Relaxed structures from a DFT study of an O vacancy near the interface of amorphous HfO2 on amorphous Al2O3

They can include metastable forms and reference structures, such as a clean host or a free molecule. Learned potentials proposed many of the starting structures, and made any amorphous part.

A periodic cell (Al104Hf80O315, charge +2), relaxed in HSE06:
499
Lattice="11 11 0 -11 11 0 0 0 23.3476" pbc="T T T"
Al 3.31 7.158 0.008
O 0.757 4.521 0.15
Al 3.315 18.164 0.054
Hf 0.047 6.552 0.239
O 0.748 15.521 0.155
Hf 0.039 17.561 0.245
Hf 1.172 9.49 0.339
Hf 1.185 20.511 0.334
Hf -6.308 13.272 0.426
O -1.329 3.085 0.507
O 3.76 5.446 0.511
O -8.598 11.178 0.527
O 2.395 11.163 0.547
Hf 4.684 13.3 0.451
O -1.329 14.074 0.508
O 3.757 16.453 0.548
O -3.866 7.272 0.622
O 7.144 7.261 0.603
Hf -2.836 12.839 0.801
Hf 8.168 12.848 0.787
Hf 8.052 8.956 1.02
Hf -6.495 9.999 1.008
Hf 4.494 9.982 0.975
O -0.946 8.229 1.147
Hf -2.929 8.951 1.068
O -0.967 19.235 1.123
O 1.74 7.595 1.156
O 1.707 18.619 1.216
O 4.409 7.814 1.329
O -6.592 7.812 1.379
O -2.418 10.982 1.474
O 8.583 10.998 1.464
O -3.553 4.982 1.582
O -3.546 15.971 1.582
O 0.977 1.946 1.662
O 6.315 9.83 1.745
O 0.976 12.94 1.686
Hf 5.33 5.785 1.847
O -4.687 9.817 1.803
Hf -5.667 5.82 1.894
O -0.826 5.638 2.012
O -6.609 12.103 1.992
O 4.395 12.135 2.016
O -5.956 14.722 1.953
O 5.045 14.752 1.973
O -0.839 16.623 2
Hf 0.055 3.765 2.139
Hf 0.053 14.77 2.145
O 0.814 20.919 2.324
O 0.868 9.827 2.354
O -3.952 12.742 2.625
O 7.04 12.767 2.599
O -7.634 9.904 2.658
O 3.422 9.912 2.663
Hf -8.683 11.715 2.735
Hf 2.329 11.704 2.742
O 1.629 4.389 3.047
Hf 2.86 7.974 3.059
O 8.431 9.044 3.119
O 1.618 15.439 3.053
Hf 2.837 18.977 3.121
Hf -0.413 19.431 3.121
Hf -0.373 8.319 3.155
O -2.57 9.01 3.166
Hf -2.574 5.261 3.304
O 3.869 6.253 3.307
Hf 7.373 10.894 3.321
Hf -2.573 16.268 3.319
Hf -3.625 10.865 3.369
O 3.852 17.262 3.355
O -1.471 3.479 3.523
O -4.403 6.441 3.519
O -1.475 14.482 3.536
O -4.431 17.426 3.478
O 1.137 7.162 3.695
Hf -5.715 13.607 3.665
Hf 5.267 13.6 3.655
O 1.066 18.274 3.806
O -7.531 12.803 4.114
O 3.418 12.87 4.095
O -1.595 17.989 4.146
O -1.604 6.942 4.207
O -3.932 14.951 4.341
O -3.902 3.983 4.359
O -9.765 11.848 4.43
O 1.241 11.792 4.436
O -2.05 11.536 4.487
O 8.93 11.562 4.483
Hf 2.592 5.107 4.578
O 6.284 9.72 4.606
O -6.497 15.226 4.577
O 4.539 15.224 4.614
Hf 2.637 16.031 4.602
Hf 7.447 7.937 4.676
O -4.668 9.715 4.721
Hf -3.544 7.916 4.762
O 3.193 8.421 4.967
O -7.785 8.487 4.997
O -0.245 9.114 5.003
Hf -2.62 13.486 5.046
O -0.276 20.184 4.995
O 6.427 12.575 5.146
Hf 8.375 13.514 5.052
O -4.554 12.554 5.176
Hf -0.256 11.07 5.489
Hf 10.731 11.133 5.486
O 1.865 3.49 5.559
O 1.829 14.454 5.551
Hf -5.235 16.528 5.565
Hf -5.229 5.509 5.68
O -3.212 17.024 5.66
O -3.248 6.056 5.823
O 5.732 7.535 5.807
O -5.291 7.521 5.856
Hf 4.633 9.264 5.944
Hf -6.356 9.259 6.04
O 4.148 11.233 5.97
Hf -8.392 12.601 6.05
Hf -0.265 18.188 5.97
O 1.418 6.054 6.066
Hf -0.417 7.165 6.105
O 8.458 8.713 6.142
O -6.85 11.226 6.106
Hf 2.585 12.571 6.056
O -0.829 16.138 6.141
O 1.493 17.038 6.078
O -0.722 2.078 6.188
O -0.889 5.107 6.176
O -2.467 8.64 6.248
O -0.725 13.025 6.182
O 3.899 5.609 6.67
O -9.607 11.011 6.816
O 1.384 10.984 6.83
O 3.909 16.577 6.754
O -2.849 3.206 6.899
O -6.72 13.756 6.861
O 4.229 13.77 6.878
O -2.791 14.224 6.892
Hf 0.665 4.112 7.047
Hf 0.699 15.12 7.072
Hf -5.379 12.234 7.216
Hf 5.581 12.241 7.153
O 0.991 19.2 7.322
O 0.948 8.184 7.357
O 9.882 10.648 7.417
Hf -2.509 16.185 7.392
Hf -2.548 5.117 7.524
Hf 7.887 9.907 7.51
O -1.104 10.642 7.452
O 7.674 11.886 7.497
O -4.632 16.008 7.459
O -4.695 4.942 7.57
Hf -3.072 9.857 7.624
O 5.856 10.111 7.571
O -3.288 11.859 7.554
Hf 2.606 6.93 7.693
O -5.114 10.115 7.689
O -1.394 18.047 7.733
O 1.637 2.41 7.845
O 3.738 8.665 7.817
O 1.616 13.404 7.831
Hf 2.602 17.922 7.761
O -1.395 6.945 7.869
O -7.233 8.643 7.894
Hf -1.604 1.815 8.09
Hf -1.557 12.8 8.075
Hf -6.272 15.156 8.3
Hf 0.669 20.953 8.345
O 1.513 5.328 8.433
Hf 0.635 9.913 8.378
Hf 4.644 15.134 8.389
O -0.902 3.787 8.453
O 3.854 11.732 8.508
O -0.858 14.787 8.471
O 1.598 16.247 8.463
O -7.069 11.797 8.715
O -5.084 13.542 8.827
O 5.832 13.499 8.811
O 4.115 5.925 9.287
O 8.352 9.231 9.285
O -0.029 0.804 9.375
O -2.57 9.233 9.389
Hf -6.63 9.931 9.448
Hf 4.319 9.926 9.359
O 0.042 11.872 9.394
O 4.108 16.947 9.366
O -2.523 16.617 9.48
O -2.593 5.476 9.571
Hf 2.287 12.579 9.561
Hf -8.74 12.671 9.636
O 3.278 3.52 9.66
O -8.862 10.315 9.728
O 2.15 10.308 9.707
Hf -1.652 18.514 9.709
O 3.041 14.511 9.803
Hf -1.551 7.317 9.887
O 0.019 8.654 9.937
O 2.063 18.269 9.893
O -0.039 19.657 9.918
O 2.263 7.296 9.951
O 5.776 8.47 9.99
O -2.18 13.2 10.012
O 8.772 13.201 9.984
O -5.108 8.512 10.056
O 6.004 11.006 10.161
Hf 2.227 5.192 10.306
O -5.054 11.027 10.429
Hf 2.192 16.286 10.434
Hf -1.407 4.024 10.544
Hf -1.627 15.06 10.452
O 0.857 3.729 10.577
Hf -5.417 13.049 10.792
Hf 5.745 12.969 10.763
Hf -6.271 7.121 10.892
Hf 4.515 7.158 10.862
O 5.574 14.982 10.918
O 0.188 16.13 10.941
O -0.453 5.998 11.015
Hf 7.223 9.652 11.012
O -5.317 15.054 10.96
Hf -3.643 9.701 11.103
O 3.905 12.285 11.08
O -7.334 8.878 11.159
O 3.652 8.987 11.214
Hf -0.751 0.777 11.294
Hf 1.536 8.842 11.348
O -7.264 12.543 11.264
Hf 1.563 19.792 11.329
Hf -0.615 12.004 11.35
O -2.689 18.875 11.398
O -2.541 7.913 11.532
O 1.479 12.456 11.544
O 1.318 1.395 11.583
O 8.311 11.227 11.757
O -2.586 11.313 11.774
O 3.212 5.939 12.008
O -0.631 13.983 11.965
O 3.294 17.128 11.985
O -0.812 2.628 12.095
O -2.725 4.384 12.084
Al -4.45 4.716 12.121
O -4.743 6.474 12.065
O 6.074 6.593 12.104
O 0.064 10.187 12.066
O -2.702 15.723 12.083
O 0.051 21.057 12.08
Al 0.884 3.114 12.245
Al -4.466 15.876 12.183
Al 2.871 11.832 12.43
Al 0.186 15.427 12.595
Al -8.212 12.165 12.728
O 6.512 12.98 12.671
O -4.461 13.06 12.654
Al -0.245 6.219 12.771
O 1.107 7.41 12.827
Al 7.362 7.548 12.947
O 6.704 9.238 12.929
O 1.086 18.397 12.872
Al -3.429 7.341 12.99
O -4.102 9.105 13.007
O 0.661 4.722 13.115
O 2.184 10.31 13.165
O -8.807 10.45 13.225
O 1.773 15.211 13.208
Al 8.146 12.235 13.344
Al -2.82 12.34 13.302
O 2.182 2.792 13.435
O -1.905 6.294 13.572
Al 2.706 6.561 13.621
O -6.688 11.613 13.636
O 4.191 11.67 13.634
O -1.034 11.836 13.602
Al 2.761 17.578 13.639
O 9.859 11.608 13.73
O -0.735 16.426 13.699
Al 0.406 10.688 13.835
O -4.406 4.52 13.9
O -4.275 15.668 13.944
O -2.181 18.41 13.916
Al 0.409 21.551 13.851
Al -2.609 4.474 14
O -7.413 8.174 13.993
O 3.497 8.15 14.027
Al -2.437 15.585 13.97
Al -0.395 18.269 14.001
Al -5.31 12.534 14.137
Al 5.643 12.507 14.156
O -2.215 13.84 14.202
O -2.331 2.728 14.276
Al -7.361 10 14.273
Al 3.577 9.978 14.311
O 4.377 5.788 14.469
O -3.898 11.481 14.516
O 4.356 16.804 14.508
O 7.004 11.418 14.553
Al 1.513 4.042 14.705
O -4.222 7.284 14.74
Al 6.751 9.631 14.69
Al -4.13 9.715 14.669
O 1.03 12.281 14.747
O 6.569 7.543 14.78
O 0.128 20.028 14.786
Al -0.771 2.016 14.944
Al -0.648 13.123 14.879
Al 1.616 15.239 14.945
O 0.817 0.994 15.045
Al -6.082 7.497 15.015
Al 4.797 7.458 15.034
O 1.952 5.795 15.081
Al -5.562 15.58 15.128
O -0.136 9.68 15.189
Al 5.389 15.553 15.162
O 1.913 17.008 15.16
O -5.778 9.482 15.295
O 5.086 9.579 15.327
O -0.166 3.731 15.366
O 5.267 13.716 15.427
O -5.711 13.773 15.366
O -0.016 14.739 15.47
O -2.74 9.171 15.621
O 8.192 9.265 15.708
Al -2.772 18.354 15.695
O -2.555 5.16 15.8
O -7.86 10.808 15.789
O 3.043 10.815 15.785
O -2.485 16.264 15.756
Al -2.771 7.293 15.883
O 2.401 3.148 15.999
Al 2.259 12.371 16
O 2.597 14.218 15.964
O -0.847 18.079 16.012
Al -8.787 12.305 16.068
O -1.003 7.069 16.184
Al -1.647 10.423 16.346
O -1.277 12.214 16.27
Al -0.747 5.15 16.436
O 9.541 12.218 16.364
Al -0.689 16.182 16.423
Al 0.07 8.454 16.473
Al 0.148 19.496 16.474
Al 9.033 10.511 16.564
O -6.715 7.323 16.681
O 4.253 7.285 16.693
Al 2.297 6.243 16.819
O -5.124 15.905 16.859
O 5.847 15.909 16.884
Al 2.373 17.359 16.887
Al -6.611 10.325 17.017
Al 4.31 10.29 17.003
O 1.622 7.909 17.143
Al -5.413 13.393 17.149
Al 5.523 13.345 17.211
O 1.654 18.98 17.224
O 0.731 5.485 17.346
O -3.675 13.903 17.299
Al -3.332 15.762 17.298
Al -3.372 4.718 17.355
O -5.589 11.709 17.382
O 7.224 13.896 17.434
O 0.785 16.537 17.357
O -3.581 18.127 17.383
O -0.592 20.816 17.449
O -3.631 7.133 17.47
O 5.324 11.666 17.519
Al -2.415 12.699 17.516
O -0.623 9.693 17.612
O -2.929 11.021 17.584
Al 8.531 12.784 17.648
Al 5.648 7.581 17.74
O 2.501 12.567 17.713
Al 2.567 3.369 17.785
Al -5.376 7.61 17.799
O 7.951 11.114 17.795
O -8.453 12.537 17.763
Al 2.602 14.391 17.806
O 3.204 5.143 17.908
O -1.369 15.444 17.931
O 3.217 16.182 17.935
O -1.427 4.386 17.951
O -5.446 9.325 17.993
O 5.481 9.285 17.962
O -7.989 10.093 18.227
O 2.931 10.077 18.196
Al 4.928 4.968 18.44
O -6.531 14.155 18.388
O 4.428 14.164 18.416
Al 4.928 15.98 18.477
Al -4.133 10.317 18.638
Al 2.108 8.651 18.681
Al 6.668 10.358 18.7
Al 2.135 19.718 18.741
O 1.171 3.531 18.935
O 1.195 14.543 18.928
Al 0.179 5.041 19.027
Al 0.201 16.039 19.018
O -3.388 5.162 19.099
O 5.369 6.578 19.131
O -1.845 13.089 19.109
O -3.364 16.153 19.053
O -1.812 2.109 19.2
O -5.685 6.603 19.174
Al -0.299 10.382 19.22
Al 2.68 11.519 19.233
Al -3.02 18.021 19.23
Al -0.306 21.427 19.175
Al -2.984 7.013 19.272
Al -8.282 11.525 19.272
O 7.538 8.922 19.43
O -1.271 6.907 19.513
O -3.344 8.907 19.46
O -10.123 11.648 19.534
O 0.857 11.652 19.525
O -1.306 17.999 19.474
Al -2.182 3.896 19.629
Al -2.17 14.872 19.567
O 0.632 20.022 19.616
O 0.682 8.999 19.679
O 1.13 6.268 19.943
O 3.067 7.925 19.934
O 1.097 17.278 19.98
O 3.027 18.953 20.005
O -4.283 11.448 20.081
Al 1.01 2.315 20.196
O 6.661 11.473 20.153
Al 0.995 13.316 20.19
O 9.445 10.791 20.338
O -8.234 13.016 20.285
O 2.753 13.01 20.261
O -5.64 15.452 20.262
O 5.328 15.463 20.278
O -1.536 10.813 20.377
Al -7.004 14.229 20.393
Al 3.955 14.243 20.424
Al -0.017 18.592 20.441
Al 0.015 7.563 20.456
O 3.771 10.659 20.526
Al -2.721 12.305 20.505
Al 8.251 12.301 20.532
O -0.712 15.241 20.528
O -0.718 4.27 20.559
O -7.224 10.66 20.572
Al 2.701 6.317 20.772
O -3.149 14.063 20.841
Al 2.669 17.334 20.817
O 7.814 14.065 20.86
Al -5.27 6.128 20.982
Al 5.745 6.113 20.961
O -3.741 7.037 20.983
O -3.737 18.035 20.964
O 2.989 4.541 21.113
Al 3.972 8.899 21.137
O 2.955 15.555 21.147
Al -3.737 8.775 21.17
Al 7.225 8.773 21.153
Al -7.01 8.904 21.182
Al -5.698 11.313 21.257
Al 5.245 11.336 21.284
O -5.918 13.257 21.425
O -5.325 9.399 21.522
O 5.035 13.287 21.461
O 5.643 9.401 21.553
Al -4.598 14.504 21.639
O -6.677 6.983 21.734
O 4.33 6.973 21.699
Al 6.371 14.516 21.655
O 0.486 2.43 21.902
O 0.483 13.422 21.904
Al 9.56 10.64 22.084
Al -1.456 10.66 22.122
O 0.078 8.088 22.169
O 0.085 19.104 22.156
O -2.521 12.04 22.295
O 8.512 12.033 22.292
Al -0.622 14.879 22.345
Al -0.616 3.885 22.354
O -4.591 5.129 22.39
O 1.942 6.35 22.416
O -2.606 9.339 22.419
O 8.382 9.341 22.382
O -4.576 16.119 22.38
O 1.939 17.371 22.467
O -1.562 5.546 22.732
O -1.553 16.54 22.714
O -7.866 8.972 22.824
O 3.11 8.971 22.778
O -10.913 10.955 22.849
Al 2.508 4.569 22.884
O 0.073 10.965 22.892
Al 2.5 15.576 22.924
O -5.83 11.386 23.036
O 5.129 11.412 23.047
O -8.17 13.807 23.224
O 2.815 13.81 23.249
Al 1.35 1.571 23.273
Al -3.228 5.745 23.337
Al 1.332 12.559 23.291
O -4.38 13.738 23.299
O 6.614 13.739 23.301
Al -3.215 16.728 23.335

A periodic cell (Al104Hf80O315, charge +1, net moment 1 μB), relaxed in HSE06:
499
Lattice="11 11 0 -11 11 0 0 0 23.3476" pbc="T T T"
Al 3.315 7.166 0.014
Al 3.314 18.168 0.018
O 0.76 4.522 0.151
Hf 0.049 6.557 0.239
O 0.763 15.52 0.152
Hf 0.053 17.557 0.237
Hf 1.194 9.51 0.336
Hf 1.195 20.511 0.337
Hf -6.304 13.291 0.43
Hf 4.702 13.29 0.431
O -1.322 3.073 0.509
O 3.763 5.457 0.523
O -8.588 11.181 0.528
O 2.413 11.178 0.526
O -1.321 14.073 0.511
O 3.763 16.46 0.528
O -3.861 7.269 0.601
O 7.141 7.264 0.602
Hf -2.83 12.843 0.796
Hf 8.175 12.839 0.795
Hf -6.48 9.996 0.97
Hf 4.521 9.992 0.966
O -0.943 8.23 1.146
Hf -2.927 8.946 1.076
Hf 8.075 8.943 1.07
O -0.94 19.228 1.144
O 1.744 7.616 1.159
O 1.747 18.618 1.159
O -6.576 7.826 1.333
O 4.424 7.822 1.329
O -2.411 10.986 1.471
O 8.595 10.982 1.47
O -3.536 4.987 1.579
O -3.534 15.977 1.567
O 0.999 1.949 1.681
O 1.002 12.947 1.679
O -4.68 9.825 1.795
O 6.324 9.823 1.785
Hf -5.651 5.81 1.855
Hf 5.345 5.808 1.854
O -0.818 5.639 2.008
O -6.598 12.141 1.998
O 4.403 12.138 1.996
O -5.943 14.749 1.954
O 5.061 14.748 1.958
O -0.815 16.638 2.005
Hf 0.079 3.779 2.15
Hf 0.082 14.775 2.148
O 0.868 9.871 2.341
O 0.867 20.871 2.342
O -7.58 9.93 2.633
O 3.421 9.925 2.63
O -3.939 12.762 2.615
O 7.062 12.754 2.612
Hf -8.651 11.723 2.748
Hf 2.354 11.72 2.742
O 1.634 4.415 3.073
Hf 2.889 7.987 3.056
Hf -0.346 8.349 3.142
O 1.633 15.41 3.072
Hf 2.896 18.992 3.059
Hf -0.341 19.346 3.14
O -2.555 9.029 3.159
O 8.447 9.023 3.153
Hf -2.568 5.26 3.313
O 3.893 6.267 3.313
Hf -2.564 16.261 3.293
O 3.898 17.268 3.319
Hf -3.605 10.888 3.357
Hf 7.397 10.883 3.352
O -1.456 3.484 3.526
O -4.401 6.453 3.499
O -1.454 14.489 3.529
O -4.391 17.447 3.491
O 1.166 7.204 3.699
Hf -5.708 13.628 3.659
Hf 5.299 13.628 3.662
O 1.175 18.201 3.692
O -7.517 12.827 4.131
O 3.488 12.821 4.13
O -1.584 6.957 4.181
O -1.581 17.953 4.183
O -3.905 3.96 4.332
O -3.899 14.977 4.338
O -9.731 11.844 4.449
O 1.272 11.851 4.441
O -2.032 11.565 4.473
O 8.968 11.558 4.48
Hf 2.625 5.139 4.614
O -6.468 15.231 4.611
O 4.519 15.222 4.617
Hf 2.615 16.152 4.613
Hf -3.532 7.924 4.733
Hf 7.462 7.921 4.72
O -4.628 9.748 4.726
O 6.353 9.734 4.697
O -7.765 8.523 4.943
O 3.231 8.515 4.938
O -0.239 9.155 4.977
Hf -2.615 13.513 5.044
Hf 8.393 13.505 5.045
O -0.232 20.151 4.977
O -4.55 12.574 5.154
O 6.456 12.56 5.158
Hf -0.233 11.103 5.467
Hf 10.765 11.102 5.479
O 1.907 3.505 5.58
Hf -5.278 5.548 5.641
O 1.91 14.513 5.591
Hf -5.257 16.537 5.661
O -3.252 6.039 5.763
O 5.758 7.565 5.846
O -3.24 17.054 5.786
O -5.23 7.581 5.868
O 1.349 6.047 6.048
Hf -6.349 9.276 6.013
Hf 4.651 9.27 5.998
O 1.33 17.065 6.039
O -0.929 5.086 6.137
Hf -0.465 7.171 6.077
O -6.824 11.258 6.084
O 4.179 11.252 6.082
Hf -8.374 12.621 6.088
Hf 2.628 12.617 6.073
Hf -0.474 18.198 6.085
O -0.712 2.065 6.182
O -2.423 8.595 6.227
O 8.566 8.634 6.198
O -0.719 13.07 6.171
O -0.926 16.111 6.19
O 3.838 5.821 6.502
O 3.816 16.873 6.455
O -9.587 11.012 6.83
O 1.408 11.019 6.827
O -2.878 3.166 6.907
O -2.871 14.195 6.904
Hf 0.646 4.123 7.023
O -6.66 13.811 6.987
O 4.337 13.792 7.016
Hf 0.658 15.124 7.039
Hf -5.354 12.236 7.183
Hf 5.653 12.226 7.184
O 0.921 8.197 7.312
O 0.91 19.211 7.32
O -1.104 10.618 7.391
O 9.908 10.616 7.415
O -4.728 4.969 7.515
Hf -2.568 5.104 7.481
O -3.275 11.82 7.477
O 7.733 11.812 7.514
Hf -2.548 16.128 7.5
Hf -3.082 9.829 7.572
Hf 7.933 9.833 7.579
O -4.69 16.017 7.563
Hf 2.55 17.965 7.625
Hf 2.561 6.939 7.654
O -5.121 10.116 7.683
O 5.897 10.093 7.666
O 1.605 2.417 7.839
O -7.298 8.696 7.831
O 3.718 8.671 7.823
O 1.605 13.406 7.844
O -1.401 6.919 7.855
O -1.439 17.991 7.864
Hf -1.568 1.797 8.082
Hf -1.574 12.781 8.051
Hf 0.631 9.921 8.344
O -0.926 3.8 8.422
O 1.514 5.322 8.405
O -0.911 14.763 8.44
O 1.55 16.326 8.391
Hf 0.663 20.95 8.36
Hf -6.141 15.038 8.592
Hf 4.887 15.01 8.63
O 3.912 11.747 8.661
O -7.13 11.786 8.677
O 6.001 13.342 8.935
O -5.019 13.369 8.912
O 4.113 5.898 9.311
O 4.185 16.877 9.332
O -0.001 0.798 9.378
O -2.613 9.235 9.364
O 8.398 9.24 9.39
Hf -6.71 9.926 9.415
Hf 4.307 9.884 9.401
O -0.035 11.794 9.363
O -2.619 5.477 9.532
Hf 2.267 12.577 9.569
Hf -8.78 12.662 9.623
O -2.472 16.536 9.601
O 3.195 3.513 9.697
O 2.126 10.327 9.72
O 3.141 14.483 9.697
O -8.871 10.33 9.751
Hf -1.576 7.324 9.86
O 2.21 7.304 9.918
O -0.014 8.687 9.918
O 2.258 18.291 9.915
Hf -1.599 18.435 9.859
O 0.02 19.639 9.931
O -2.115 2.171 10
O 5.806 8.439 10.019
O -5.201 8.459 10.012
O -2.216 13.159 9.962
Hf 2.186 5.233 10.297
Hf 2.275 16.246 10.277
O -5.14 10.95 10.424
O 5.857 10.927 10.418
Hf -1.414 4.054 10.523
Hf -1.514 14.946 10.515
O 0.79 3.792 10.563
O 0.596 15.219 10.706
O -5.351 14.998 10.784
O 5.605 14.962 10.803
Hf -6.429 7.144 10.88
Hf 4.545 7.12 10.875
Hf -5.409 12.904 10.861
Hf 5.612 12.876 10.888
O -0.48 6.044 11.007
Hf -3.747 9.604 11.067
Hf 7.237 9.613 11.094
O 3.639 8.938 11.21
O -7.354 8.951 11.232
O 3.728 12.479 11.245
Hf -0.806 0.858 11.305
Hf 1.529 8.865 11.326
Hf -0.79 11.805 11.287
O -7.286 12.501 11.254
Hf 1.54 19.899 11.366
O -2.623 7.868 11.493
O 1.287 12.597 11.498
O -2.631 18.87 11.519
O 1.283 1.453 11.59
O -2.731 11.262 11.763
O 8.242 11.274 11.772
O -2.759 4.42 12.041
O 3.205 5.966 12.01
O -4.846 6.484 12.022
O 6.135 6.493 12.036
O 3.216 16.954 12.022
O -0.83 2.712 12.119
Al -4.486 4.735 12.057
O 0.018 10.133 12.1
O -0.868 13.67 12.06
O -2.746 15.475 12.075
Al -4.49 15.751 12.077
O -0.008 21.116 12.099
Al 0.873 3.181 12.233
Al 0.784 14.293 12.232
Al -8.259 12.217 12.736
Al 2.712 12.29 12.716
O -4.523 13.08 12.682
O 6.47 13.072 12.708
Al -0.258 6.267 12.765
O 1.105 7.451 12.816
O 1.096 18.433 12.811
Al -0.335 17.357 12.878
Al -3.506 7.319 12.977
O -4.162 9.084 12.994
O 6.807 9.1 13.007
Al -3.556 18.34 12.999
O 0.649 4.779 13.101
O -8.868 10.455 13.211
O 2.126 10.532 13.198
O 0.431 15.81 13.209
Al -2.868 12.328 13.316
Al 8.114 12.323 13.338
O 2.159 14 13.341
O 2.236 2.911 13.366
O -1.932 6.319 13.553
Al 2.727 6.622 13.632
O -2.009 17.398 13.626
Al 2.777 17.594 13.65
O -6.754 11.654 13.654
O -1.161 11.739 13.674
O 4.207 11.724 13.68
O 9.825 11.732 13.669
O -4.424 4.592 13.849
Al -10.662 10.668 13.874
Al 0.348 10.683 13.886
O -4.432 15.597 13.864
Al -2.635 4.535 13.968
O -7.467 8.2 14
O 3.505 8.226 13.996
Al -2.647 15.543 13.998
Al -5.369 12.555 14.186
Al 5.624 12.564 14.213
O -2.373 2.801 14.293
Al -7.421 10.025 14.265
Al 3.555 10.064 14.257
O -2.354 13.811 14.276
O 4.356 5.891 14.478
O -3.975 11.475 14.507
O 7.009 11.469 14.529
O 4.377 16.883 14.491
Al 1.513 4.089 14.68
O -4.245 7.3 14.737
Al -4.167 9.71 14.657
Al 6.814 9.705 14.682
Al 1.47 15.093 14.722
O 6.713 7.327 14.755
O 0.861 1.194 14.885
Al -0.783 2.111 14.908
O 0.865 12.214 14.895
Al -0.785 13.106 14.934
Al -6.101 7.551 15.027
Al 4.858 7.561 15.024
O 1.935 5.842 15.073
Al -5.639 15.63 15.13
Al 5.395 15.628 15.136
O 1.943 16.834 15.072
O -0.176 9.636 15.208
O -0.184 20.622 15.202
O -0.177 3.805 15.338
O -5.823 9.503 15.28
O 5.149 9.524 15.282
O -5.782 13.819 15.373
O 5.231 13.826 15.397
O -0.181 14.772 15.427
O -2.78 9.174 15.613
O 8.219 9.17 15.612
O -2.585 5.196 15.792
O -7.938 10.807 15.778
O 3.042 10.807 15.787
O -2.586 16.187 15.805
Al -2.799 7.296 15.89
Al -2.798 18.289 15.869
O 2.393 3.196 15.988
Al -8.813 12.344 16.037
Al 2.19 12.35 16.048
O 2.404 14.198 15.989
O -1.028 7.075 16.198
O -1.023 18.067 16.2
Al 9.315 10.407 16.346
O -1.38 12.196 16.32
O 9.635 12.202 16.311
Al -0.769 5.176 16.43
Al -1.691 10.405 16.355
Al 0.046 8.451 16.5
Al -0.77 16.174 16.464
Al 0.048 19.448 16.503
O -6.68 7.361 16.686
O 4.303 7.36 16.687
Al 2.247 6.254 16.813
Al 2.259 17.254 16.816
O -5.169 15.89 16.877
O 5.853 15.898 16.883
Al -6.658 10.319 17.001
Al 4.334 10.312 16.995
Al -5.505 13.421 17.145
O 1.62 18.921 17.148
O 1.611 7.92 17.153
Al 5.503 13.411 17.162
Al -3.365 4.659 17.333
O -5.714 11.75 17.295
O 5.286 11.739 17.308
Al -3.388 15.673 17.34
O 0.704 5.501 17.353
O -3.761 13.859 17.355
O 7.245 13.85 17.365
O 0.718 16.506 17.362
O -3.638 7.172 17.487
O -3.638 18.15 17.476
O -0.656 9.695 17.629
O -2.997 10.969 17.609
O 8.01 10.973 17.6
Al -2.511 12.649 17.562
Al 8.507 12.651 17.557
O -0.653 20.696 17.624
O -8.53 12.551 17.745
Al 2.525 3.389 17.78
Al -5.377 7.636 17.817
Al 5.621 7.627 17.804
O 2.482 12.556 17.752
Al 2.538 14.393 17.784
O -1.428 4.373 17.929
O 3.176 5.181 17.89
O 3.192 16.182 17.89
O 5.533 9.347 18.005
O -5.47 9.356 18.023
O -1.418 15.393 17.961
O -8.04 10.076 18.201
O 2.959 10.074 18.205
Al 4.882 4.992 18.447
O -6.606 14.176 18.404
O 4.405 14.178 18.411
Al 4.902 15.994 18.449
Al 2.114 8.661 18.684
Al -4.12 10.246 18.709
Al 6.873 10.252 18.692
Al 2.117 19.662 18.682
O 1.159 3.549 18.949
Al 0.145 5.053 19.034
O 1.172 14.55 18.955
Al 0.153 16.046 19.042
O -1.871 2.048 19.126
O -3.384 5.127 19.071
O -1.882 13.055 19.125
O -3.393 16.127 19.078
O -5.678 6.593 19.175
O 5.316 6.59 19.166
Al -0.305 10.383 19.23
Al -8.318 11.514 19.247
Al 2.687 11.513 19.25
Al -0.306 21.381 19.227
Al -2.988 6.966 19.272
Al -2.99 17.971 19.268
O -1.265 6.864 19.506
O -3.344 8.857 19.508
O 7.647 8.859 19.494
O -1.271 17.877 19.513
Al -2.185 3.835 19.58
O -10.145 11.636 19.557
O 0.859 11.638 19.556
Al -2.185 14.841 19.587
O 0.672 8.989 19.668
O 0.675 19.989 19.663
O 3.053 7.929 19.949
O 3.055 18.928 19.948
O 1.121 6.257 19.961
O 1.119 17.257 19.968
O -4.296 11.432 20.09
O 6.704 11.429 20.085
Al 1 2.312 20.198
Al 1.009 13.311 20.201
O -8.248 13 20.277
O 2.759 12.999 20.284
O -5.655 15.446 20.259
O 5.354 15.448 20.265
O -1.55 10.79 20.382
O 9.448 10.782 20.381
Al -7.027 14.223 20.383
Al 3.979 14.224 20.386
O -0.739 4.222 20.544
Al 0.008 7.556 20.451
O -7.219 10.653 20.535
O 3.784 10.652 20.535
Al -2.736 12.285 20.526
Al 8.264 12.28 20.522
Al 0.008 18.56 20.453
O -0.734 15.219 20.55
Al 2.692 6.32 20.781
Al 2.693 17.32 20.783
O -3.167 14.043 20.857
O 7.833 14.039 20.851
Al -5.274 6.1 20.979
Al 5.725 6.099 20.97
O -3.731 6.985 21
O -3.736 17.991 20.994
O 2.984 4.543 21.12
Al -7.019 8.9 21.14
Al 3.982 8.898 21.139
O 2.989 15.545 21.123
Al -3.75 8.722 21.214
Al 7.25 8.728 21.203
Al -5.717 11.316 21.248
Al 5.285 11.315 21.248
O -5.934 13.256 21.416
O 5.071 13.256 21.418
O -5.334 9.384 21.53
O 5.666 9.384 21.532
Al -4.617 14.498 21.635
Al 6.389 14.499 21.637
O -6.674 6.978 21.714
O 4.326 6.976 21.71
O 0.491 2.425 21.911
O 0.495 13.423 21.914
Al -1.455 10.639 22.126
Al 9.547 10.636 22.124
O 0.067 8.083 22.161
O 0.074 19.089 22.162
O -2.517 12.022 22.303
O 8.483 12.019 22.3
Al -0.62 3.876 22.353
O -4.602 5.105 22.402
O 1.944 6.358 22.428
O -2.61 9.323 22.43
O 8.391 9.32 22.424
Al -0.617 14.874 22.356
O -4.602 16.107 22.393
O 1.946 17.357 22.43
O -1.554 5.538 22.723
O -1.551 16.54 22.721
O -7.871 8.98 22.783
O 3.128 8.978 22.782
Al 2.511 4.577 22.893
O -10.924 10.957 22.883
O 0.075 10.954 22.883
Al 2.515 15.578 22.896
O -5.831 11.402 23.026
O 5.17 11.401 23.025
O -8.168 13.817 23.231
O 2.838 13.817 23.233
Al 1.354 1.576 23.287
Al -3.222 5.737 23.321
Al 1.36 12.575 23.286
O -4.379 13.732 23.293
O 6.628 13.732 23.295
Al -3.222 16.736 23.313
